{"compound": "SnCe₃La₃Mg", "space_group": "No. 115", "method": "PET-OMat-S (machine-learned potential)", "remark": "doubtful: the cell and its end members may not have kept one structure", "ΔE_mix vs. P4/mmm MgLa₆Sn and P4/mmm MgCe₆Sn [meV per atom]": 45.49}